Computed values

| formula | symmetry | system | theory | surface energy [J/m2] |
|---|---|---|---|---|
| WK2O3 | Immm | (001) facet | r2SCAN+rVV10 | 0.30 |